Ru(0001) (clean surface), surface Ru atom (bonded to 9 Ru, and to C and Hf of the adsorbate; 0.1 Å above the adsorbate-free surface's top heavy atom) beside reacted HfCp2Me2 (split into C11H13Hf (on Ru) and CH3 (on Ru)), coverage 0.99 per nm²
functional: r²SCAN ΔSCF on r²SCAN+rVV10 geometries
remark: its lab check passed, but had no case like this; other products may be lower
binding energy of the Ru 3d5/2 photoemission line (zero at the Fermi level, calibrated using one measured line): 279.76 eV
Ru 3d5/2 BE shift from the substrate signal: -0.23 eV
ΔBE_initial(Ru 3d5/2) vs. substrate peak: -0.28 eV
Ru 3d5/2 XPS shift due to final-state effects, measured from the substrate's own peak: 0.05 eV

model of the native oxide film on cobalt, wurtzite CoO(0001) with bridging OH at a surface density of 5.7 nm⁻², reaction O-H* + HfCl4 → O-HfCl3* + HCl at a full inhibitor layer of aniline (bound by aniline + OH* → C6H6N* + H2O; 3.6 per nm²), less one molecule per cell,, 1.40 nm² cell
functional: HSE06-D3(BJ)//r²SCAN+rVV10
remark: not checked against measurements; from a constrained structure, not a true saddle; the true top may be higher
transition-state energy relative to the separated reactants: -1.85 eV
energy barrier with respect to the adsorbed state: 1.08 eV
change in transition-state energy due to the inhibitor (inhibited − uninhibited, most favorable site on each): 0.85 eV

the gas-phase dissociation WCl2(NH2) → WCl(NH2) + Cl
functional: B2GP-PLYP-D3(BJ)//ωB97X-D3(BJ)
remark: not checked against measurements; a ground state's spin is unsure
bond dissociation energy (BDE) at 0 K: 4.67 eV

OH-terminated α-cristobalite SiO2(101), 4.9 single SiOH/nm², reaction O-Hf(OEt)3* → O-HfH(OEt)2* + MeCH=O (β-hydride elimination; following O-H* + Hf(OEt)4 → O-Hf(OEt)3* + EtOH; the grafted Hf is bonded to one O and one OH of the surface), 1.63 nm² cell
functional: rev-vdW-DF2//r²SCAN+rVV10
remark: not checked against measurements; the saddle may be that of another motion
ΔE‡: 1.95 eV
Ea,rev (from adsorbed products): 0.09 eV
ΔE‡_overall, largest rise from any state to a subsequent one, desorption step included: 2.68 eV

Co(0001) (clean surface), surface Co atom (bonded to 9 Co, and to Cl of the adsorbate; level with the adsorbate-free surface's top heavy atom; one of 3 alike) beside reacted MoO2Cl2 (split into ClMoO2 (on Co) and Cl (on Co)), coverage 1.19 per nm²
functional: r²SCAN+rVV10
remark: other products may be lower
shortest Co–Co bond length: 2.39 Å
longest Co–Co bond length: 2.55 Å
substrate–adsorbate bond distance d(Co–Cl): 2.30 Å

gas-phase dissociation Ru(CO)3(NCMe)⁺ → Ru(CO)2(NCMe)⁺ + CO, NCMe: acetonitrile
functional: ωB97M-V//ωB97X-D3(BJ)
remark: not checked against measurements; far from the other functionals
0 K dissociation energy: 1.45 eV

the aqueous cleavage of the Ge-Si bond of GeH(OH)2-SiH3 (a cluster model of SiGe) by HF, 3 further explicit waters, etchant at 1 mol/L, associative path
functional: ωB97M-V/SMD//B3LYP-D4
remark: this method missed its lab check; ωB97M-V's barriers for Ge and SiGe are far above those from measured etch rates
contribution of the gas-phase electronic energy to Δ‡G at T = 25 °C: 121.9 kJ mol⁻¹
contribution of implicit solvation to the free energy of activation at 25 °C: -17.6 kJ mol⁻¹
ZPE contribution to ΔG‡ at 25 °C: 3.4 kJ mol⁻¹
ΔH_therm contribution to ΔG‡(25 °C): -0.5 kJ mol⁻¹
entropic contribution (−TΔS‡) to the Gibbs free energy of activation at 25 °C: 49.8 kJ mol⁻¹

CaGaGe in P63/mmc, r2SCAN structure
functional: PBEsol + Boltzmann transport with a constant mean free path
remark: not checked against measurements
[ρ(B) − ρ(0)]/ρ(0) (orbital, B ⊥ J, mean of three axes, Bλ = 100 T nm): 1.6 %
[ρ(B) − ρ(0)]/ρ(0) (orbital, B ⊥ J, mean of three axes, Bλ = 1000 T nm): 54 %
longitudinal orbital MR (three-axis average, field × mean free path = 100 T nm): 0.57 %
longitudinal orbital MR (three-axis average, field × mean free path = 1000 T nm): 13 %

Rh(CH3NC(CH2)NCH3)(CO)2 adsorbed on Si-terminated MnP-type RhSi(011) (axes b < a < c)
functional: rev-vdW-DF2
remark: this method missed its lab check
formation energy (reference states: Rh(s), CH4(g), NH3(g), H2O(g), H2(g)): 5.98 eV

Ti(HF)NF2* dissociation into TiNF2* and HF* on the N/Ti-terminated TiN(100) surface
functional: harmonic transition-state theory on RPBE//rev-vdW-DF2
remark: a bond is so stretched that an adsorbate may be little more than its pieces; freeing the products takes more than this barrier; a reactant or product has no intact minimum
lg(k_fwd/s⁻¹) at 200 °C: 12.9
lg(k_fwd/s⁻¹) at 300 °C: 12.9
lg(k_fwd/s⁻¹) at 400 °C: 13.0

otherwise H-terminated Si(001)-2×1, band of the umbrella of SiH3 bonded to Ge (mixed with the umbrella of SiH3 bonded to Si; one mode per cell) at the reacting site after the step Si2H6(g) → SiH3* + SiH3* (at neighbouring atoms of two dimers in one row (bare Si and bare Ge)), 2.4 nm² cell
functional: rev-vdW-DF2
remark: not checked against measurements; the product may have lower forms
infrared intensity I⊥ (per cell, field perpendicular to the surface plane): 21 km/mol

gas-phase dissociation SiMe(OH)⁺ → Si(OH) + CH3⁺
functional: ωB97M-V//ωB97X-D3(BJ)
remark: not checked against measurements
0 K dissociation energy: 4.80 eV

cyclo[CH2CHCHCHCHCH] adsorbed on MoSi2(112), tetragonal polymorph, Si-terminated
functional: rev-vdW-DF2
remark: this method missed its lab check
ΔEf [CH4(g)/H2(g) reference]: 5.17 eV

Si–Ge bond oxidation by aqueous H2O2/NH3 in the SiH2(GeH3)-GeH3 cluster model of SiGe, 3 further explicit waters, etchant at 1 mol/L, its parts already together, multistep oxidation
functional: PBE0-D3(BJ)/SMD//B3LYP-D4
remark: this method missed its lab check
ΔG(separated reactants → reactant complex) at 25 °C: 27.0 kJ mol⁻¹
activation free energy from the separated reactants to the first transition state (Si–O bond formation) at 25 °C: 61.5 kJ mol⁻¹
Gibbs free energy of the intermediate (adduct) relative to the separated reactants at 25 °C: 51.2 kJ mol⁻¹
Gibbs energy of the second transition state relative to the separated reactants (Ge-O forms, Si-Ge breaks, O-O breaks and 2 H transfers, 25 °C): 81.2 kJ/mol
ΔGPC relative to isolated reactants (T = 25 °C): -375.4 kJ mol⁻¹

magnesium-doped o-HfO2 (Pbcn), dopant content 3.12% of cation sites, compensating oxygen-vacancy content 1.56% of oxygen sites, clamped to the polar phase's (001) plane at -2% biaxial strain, in its own lowest orientation, one quasi-random Hf31MgO63 cell
functional: r²SCAN+rVV10
volume per cation: 35.95 Å3
mean biaxial stress (tension positive): -3.0 GPa

H_i defect in amorphous In-Ga-Zn oxide, cation ratio In:Ga:Zn = 5:1:3, Fermi level at the conduction band minimum, against ½H2
functional: DD-PBE0
remark: a learned potential made the glass; the activation energy is too high, to judge by measurements
spread (σ) between samples of the lowest formation energy plus long-range migration barrier, charge +1: 0.04 eV

CHCHCHCHCHCHO(ads) → CHCHCHCHCHCO(ads) + H(ads) on the Rh(111) surface
functional: r²SCAN+rVV10//rev-vdW-DF2
remark: not checked against measurements; the slab's lower magnetic state isn't used
reaction energy with each species adsorbed separately: -0.37 eV

amorphous In-Ga-Zn-O (In:Ga:Zn = 1:3:2), O atom (bonded to 1 Ga and 2 Zn; 2.84 Å from the defect) at interstitial H (charge +1; as a hydroxyl; nearest metals Zn at 2.4 Å, Zn at 2.5 Å, In at 2.6 Å, Ga at 2.6 Å and In at 2.7 Å)
functional: HSE06 on r²SCAN geometries
remark: such values missed their lab check; a learned potential made the glass
C_Q(¹⁷O): 4.17 MHz

the reaction Al(CH3)2* + MoO2Br2* → Al(CH3)2Br* + MoO2Br* on Mo(110)
functional: r²SCAN+rVV10//rev-vdW-DF2
remark: the same calculation in rev-vdW-DF2 missed its lab check; only an estimate, as no saddle converged; a reactant or product has no intact minimum
Ea relative to separately adsorbed reactants: 0.36 eV

zinc-blende SiGe, yttrium-on-silicon substitution (Y_Si), an ordered alloy, charge -1, atom: Si with 4 Ge at 2.41 to 2.43 Å and 1 Y at 3.26 Å, 2.4 Å from the defect
functional: r²SCAN ΔSCF
remark: such values missed their lab check; one k-point can split like atoms by about 0.3 eV; the frozen core may make Si's shifts 10 to 20% too large
binding-energy shift of the Si 2p photoemission peak from its position in the defect-free material: -0.28 eV
Si 2p initial-state CLS vs. defect-free bulk: -0.20 eV
core-hole screening component of the silicon 2p XPS chemical shift vs. the defect-free crystal: -0.08 eV

O-site F dopant in amorphous InGaZnO (In/Ga/Zn = 1/2/1), at an O site originally bonded to Ga at 1.84 Å, Ga at 1.87 Å, Zn at 2.33 Å, Fermi level at the conduction band minimum, against ½F2 and ½O2
functional: r2SCAN
remark: a learned potential made the glass; not checked against measurements; one site in one model; in a larger cell the conduction band may take its electrons; includes a lasting rearrangement of the glass
defect formation energy, q = -1: 0.46 eV

gaseous Ti(CF3)(OMe)3⁺, doublet, cation of: trimethoxo(trifluoromethyl)titanium
functional: ωB97X-D3(BJ)
E_ZPE: 3.818 eV

c-In2O3, nickel-on-indium substitution (Ni_In), charge -1, spin 1, on the In site with 6 O at a mean 2.18 Å, about S6 symmetry, nucleus: In with 6 O at 2.11 to 2.25 Å, 3.81 Å from the atom with the most spin, mean of 6 alike
functional: PBEsol on HSE06 geometries
remark: the isotropic part lacks core polarization
A_iso(¹¹⁵In): 16.0 MHz
anisotropic ¹¹⁵In hyperfine interaction constant b (A∥ = a + 2b): 1.04 MHz

reaction Rh(C2H4)2Cp(g) + 3/2 Al(CH3)2Cl(g) → RhAl(s) + 1/2 AlCl3(g) + CpH(g) + 2 C2H4(g) + 3/2 C2H2(g) + 5/2 H2(g)
functional: rev-vdW-DF2
remark: this method missed its lab check, putting depositions too far uphill
reaction energy from total electronic energies: 3.21 eV
Gibbs free energy of reaction at 200 °C and 1 bar partial pressure of each gas: -0.36 eV
Gibbs free energy of reaction at 300 °C and 1 bar partial pressure of each gas: -0.98 eV
Gibbs free energy of reaction at 400 °C and 1 bar partial pressure of each gas: -1.59 eV

amorphous InGaZnO4 of low density (5.53 g/cm³), Zn atom (bonded to 4 O; 3.50 Å from the defect) at interstitial H (charge -1; as a hydroxyl; nearest metals Ga at 2.4 Å, Zn at 2.5 Å, Ga at 2.7 Å, In at 2.9 Å and Zn at 3.0 Å)
functional: LAK on r²SCAN geometries
remark: such values missed their lab check; a learned potential made the glass; metals trap two of the electrons, and in HSE06 such forms are almost never as stable as charge +1; includes a lasting rearrangement of the glass
QCC C_Q for Zn-67: 40.0 MHz

dissociation of an isolated ZnCl(NH2) molecule into Zn(NH2) and Cl⁻ upon capture of a free electron
functional: r²SCAN-D4//ωB97X-D3(BJ)
remark: not checked against measurements
Eth (thermochemical, 0 K): 0.98 eV

one N atom replacing one O atom in amorphous In-Ga oxide (In:Ga atomic ratio 3:1), at an O site originally bonded to Ga at 2.01 Å, In at 2.07 Å, In at 2.08 Å, In at 2.28 Å
functional: r2SCAN
remark: a learned potential made the glass; not checked against measurements, and a related check on crystals missed; a single hole may be bound too weakly; one site in one model
effective correlation energy U_eff: -0.46 eV

a vacancy of N at the 180° domain wall on (21-30) in wurtzite AlN, an IDB* with a kink every 2½ cells, whose step moves those kinks, charge +1, one defect per 123 Å² of wall
functional: PBEsol on r²SCAN+rVV10 geometries
remark: not checked against measurements; uncorrected for its images' field, which can attract the wall
defect-to-DW binding energy (positive means attraction): 0.213 eV
magnitude of the defect energy difference between the two domains: 0.000 eV

scission of surface-bound CH3C into surface-bound CH3 and a carbon adatom on W(110)
functional: harmonic transition-state theory on optB88-vdW//rev-vdW-DF2
remark: the same calculation in rev-vdW-DF2 missed its lab check on barriers
lg(k_fwd/s⁻¹) at 200 °C: -4.9
lg(k_fwd/s⁻¹) at 300 °C: -1.7
lg(k_fwd/s⁻¹) at 400 °C: 0.5
log10 of the reverse reaction rate per site in s⁻¹ at unit coverages and 300 °C: -0.1

amorphous In-Ga-Zn oxide (In:Ga:Zn = 3:1:2), In atom (bonded to 5 O; to 6 O without the defect; 2.47 Å from the defect) at an O vacancy holding one H (charge -1; as H on metal; the missing O was bonded to 3 In and 1 Zn; nearest metals Zn at 1.7 Å, In at 2.1 Å, In at 2.4 Å, In at 2.5 Å and In at 3.5 Å)
functional: HSE06 on r²SCAN geometries
remark: such values missed their lab check, which had only other elements; a learned potential made the glass; it may ionize in a larger cell; metals trap two of the electrons, and in HSE06 such forms are almost never as stable as charge +1
¹¹⁵In quadrupole coupling C_Q (eQV_zz/h): -97 MHz

Ni vacancy on Ni/Si-terminated δ-Ni2Si(101), ideal cut, lowest-energy termination
functional: r2SCAN
remark: this method missed its lab check on pure metals' adatoms
activation energy for migration along [010]: 0.89 eV
Arrhenius activation energy for diffusion (formation + migration) in direction [010], stoichiometric material at 300 °C: 1.23 eV
migration energy perpendicular to [010]: 1.70 eV
activation energy for diffusion perpendicular to [010] (formation + migration), stoichiometric crystal at 300 °C: 2.05 eV

polar orthorhombic (Pca21) HfO2, (011) film at +1% biaxial strain, uniform polarization reversal through the tetragonal structure
functional: r2SCAN
remark: not checked against measurements; the tetragonal structure is no minimum here, so the path may pass by others
energy barrier for polarization reversal: 87.0 meV per formula unit
spontaneous polarisation along c, taken as half the switched charge: 49.3 μC/cm²